Task: estimate the r2SCAN result for the Mg–H complex (Mg_Ga–Hᵢ) in Ga1 N1 (charge 0, Cs symmetry, local vibrational mode: the highest of 4, mainly a stretch of N-H).
Answer: ω_harm 3315 cm-1, harmonic LVM frequency ω after D-for-H substitution at the defect 2420 cm-1 and harmonic wavenumber after ¹⁴N → ¹⁵N isotope substitution at an N site 1.03 Å from the defect H atom 3307 cm-1

Task: estimate the r2SCAN result for the C–C complex (CO–CO) in monoclinic Hf1 O4 Zr1 [Pc] (polar orthorhombic phase, Hf and Zr in alternate (001) planes, charge +2, on the O site with 2 Hf at 2.04 to 2.13 Å and 1 Zr at 2.17 Å and the O site with 2 Hf at 2.04 to 2.14 Å and 1 Zr at 2.17 Å, atom: C with 1 C at 1.25 Å, 2 Hf at 2.29 to 2.45 Å and 1 Zr at 2.42 Å, part of the defect) (remark: leaves out electrons in basins with no nucleus).
Answer: QTAIM atomic charge of C in the ground state -0.30 e

Task: estimate the harmonic transition-state theory on RPBE//rev-vdW-DF2 result for the reaction Ru(EtCp)* + O* → Ru(cyclo[C(CHCH3)CHCHCHCH])* + OH* on Ru(10-11) (remark: the barrier may be too low, as DFT didn't follow the whole path).
Answer: log10 of the forward rate constant in site⁻¹ s⁻¹ at 200 °C and unit coverages -0.9, log10 of the forward rate constant in site⁻¹ s⁻¹ at 300 °C and unit coverages 1.5, log10 of the forward rate constant in site⁻¹ s⁻¹ at 400 °C and unit coverages 3.3 and base-10 logarithm of the per-site reverse rate constant in s⁻¹ at 300 °C and unit coverages 8.0

Q: What does r2SCAN+rVV10 give for a C atom (bonded to 3 H and C; C-C 1.54 Å; one of 2 alike) of intact adsorbed AlEt3 on amorphous Al₂O₃ with 7.2 F atoms/nm² (0.90 nm⁻² coverage) (remark: one small patch, and a learned potential made the glass; the surface is metastable, as it has a lower form; partly dissociated, with a bond stretched by over 18%; a bond of the surface opens)?
A: The C-H bond distance is 1.09 Å and the height above the topmost non-hydrogen atom of the adsorbate-free surface is 1.5 Å.

Q: What does r2SCAN on r2SCAN+rVV10 geometries give for an O atom (in C3H9HfO3; bonded to C and Hf, and to Si of the surface) of reacted Hf(OMe)4 (split into C3H9HfO3 (on O and Si) and CH3O (on Si)) on dehydrated amorphous SiO₂ with strained, exposed Si sites and 1.4 free OH/nm² (0.69 nm⁻² coverage) (remark: one small patch, and a learned potential made the glass; the surface is metastable, as it has a lower form; other products may be lower)?
A: The atoms-in-molecules (AIM) charge on O in the ground state is -1.38 e, the Bader charge on core-ionised O, counting the hole's positive charge is -0.80 e and the adsorbate Bader electron gain in the core-hole state (overstates charge transfer) is 0.20.

Task: estimate the HSE06 on r2SCAN geometries result for an O atom (bonded to 2 Ga and 2 Zn; 3.43 Å from the defect) at interstitial H (charge -1; as H on metal; nearest metals In at 1.7 Å, Zn at 2.8 Å, In at 3.1 Å, Ga at 3.2 Å and Ga at 3.2 Å) in amorphous In-Ga-Zn-O (In:Ga:Zn = 3:2:1) (remark: such values missed their lab check; a learned potential made the glass; usually not the lowest form at this charge).
Answer: ¹⁷O QCC (C_Q) -3.41 MHz

Task: estimate the r2SCAN+rVV10 result for a neutral Bi atom on P's site in clean InP(001)-2×4 with mixed dimers (2.77 nm² cell).
Answer: average Bi–host bond length in the topmost atomic layer 2.92 Å, d_mean of the Bi–host bonds, Bi in the 3rd atomic layer 2.92 Å, mean length of the Bi atom's bonds to the host (in the fifth atomic layer) 2.83 Å and mean length of the Bi atom's bonds to the host (in the seventh atomic layer) 2.80 Å

Task: estimate the HSE06 on r2SCAN geometries result for a Zn atom (bonded to 4 O; 3.76 Å from the defect) at an O vacancy holding one H (charge +1; as H on metal; the missing O was bonded to 3 In and 1 Ga; nearest metals In at 2.2 Å, Ga at 2.3 Å, In at 2.3 Å, In at 2.7 Å and Ga at 3.6 Å) in amorphous InGaZnO₄ (remark: such values missed their lab check; a learned potential made the glass; the sign means little, as η is near 1).
Answer: ⁶⁷Zn NQCC (C_Q) 24.0 MHz

Task: estimate the RPBE result for a near-interface Ga dangling bond with three N back-bonds at SiO₂ on both polar faces of Al₀.₂₅Ga₀.₇₅N (0.6 Å into the Al0.25Ga0.75N from interface 1, the metal face, (0001), of Al0.25Ga0.75N against SiO2, total charge 0, reaction: among the atoms of Ga• + HF, a step that breaks O-H and forms O-H) (remark: one path at one site in one model; a more direct path may be much lower; more than one step, with one saddle converged; not checked against measurements).
Answer: transition-state energy relative to the isolated neutral dangling bond and gas-phase HF 0.75 eV

Q: What does rev-vdW-DF2 give for interstitial H in the subsurface of Si-terminated IrSi(011) (axes b < a < c, 1.3 H atoms/nm², most stable site up to 2.15 Å deep)?
A: The largest shift in a host atom's position is 0.22 Å and the elastic strain energy stored in the host lattice is 0.14 eV.

Q: What does rev-vdW-DF2 give for CCHCHCC(a) → CHCC(a) + CHC(a), CoAl(110), Al/Co termination (remark: this method missed its lab check)?
A: The reaction barrier measured from the adsorbed reactant is 1.66 eV.

Task: estimate the scalar-relativistic r2SCAN result for the phosphorus–ruthenium neutral-atom pair in isolation (lowest state found, positive when the dipole vector (− to +) points toward Ru).
Answer: dipole moment μ at an interatomic distance of 1.8 Å 0.79 D and dipole moment μ at an interatomic distance of 2 Å 2.26 D

Task: estimate the r2SCAN+rVV10 result for a free-standing (-101) film of 8 cation layers cut from monoclinic (P21/c) HfO2 (with 3 HF taken up on each face per 35 Å² cell) (remark: not checked against measurements).
Answer: mean d(cation–F) for 1-coordinate F at the surface 2.00 Å, average Bader charge q(F) at surface sites with 1 nearest-neighbour cation -0.74 e, average metal–fluorine bond distance for surface F bonded to 2 cations 2.12 Å, average net atomic charge (Bader) of surface fluorine with 2 cation neighbors -0.75 e, average metal–oxygen bond distance for surface O bonded to 3 cations 2.09 Å and average net atomic charge (Bader) of surface oxygen with 3 cation neighbors -1.30 e

Q: What does B2GP-PLYP-D3(BJ)//ωB97X-D3(BJ) give for gaseous AlCl(OMe) (name: chloro(methoxo)aluminium) (remark: not checked against measurements)?
A: The vertical ionisation energy (VIE) is 8.59 eV, the IP_ad is 7.28 eV, the EA_vert is 1.37 eV, the adiabatic electron affinity is 1.85 eV and the anion vertical detachment energy is 2.34 eV.

Q: What does RPBE//rev-vdW-DF2 give for AlBr* and N(CH₃)₂* formation from Al(N(CH₃)₂)Br* on the Al₃Sc(111) surface terminated by aluminum and scandium (remark: no saddle was found on the path)?
A: The energy barrier of the proposed pathway from the adsorbed reactant is 0.55 eV.

Q: What does RPBE//r2SCAN+rVV10 give for the reaction Ge-H* + Hf(NMe2)4 → Ge-NMe2* + HfH(NMe2)3 (ligand's swap with surface hydrogen) on Ge(100)-(2×1):H, one H per surface dimer atom (surface cell area 1.28 nm²) (remark: not checked against measurements; a lower path may exist)?
A: The activation barrier relative to the adsorbed state is 1.89 eV, the E_TS relative to separated reactants is 2.41 eV, the energy barrier of the reverse surface reaction, from adsorbed products is 0.18 eV and the overall kinetic barrier for reaction and desorption (largest cumulative climb between any state and a later one) is 2.41 eV.